DFT results

Crystal & Case & Functional & Remark & Result \\
\hline
Al self-diffusion along the Σ11 (113)[1-10] symmetric tilt grain boundary in fcc Al & - & RPBE & the same calculation in r2SCAN missed its lab check & migration barrier of the Al vacancy (along [1-10]) 0.18 eV; migration barrier of the Al vacancy (along [33-2]) 0.52 eV; migration barrier of the Al self-interstitial (along [33-2]) 0.41 eV \\
Al self-diffusion along the coincidence interface of Al(111) with N-terminated TiN(111) & matched at 13:12 surface cells, rotated by 16.1°, TiN strained by -1.7% and -1.7% & DFT-PBEsol & the same calculation in r2SCAN missed its lab check; an idealized interface; may depend on the cell's width; the interface's composition is only metastable; the clean interface may be only metastable & migration barrier of the Al vacancy (along [-101]) 1.36 eV; migration barrier of the Al vacancy (along [1-21]) 1.36 eV \\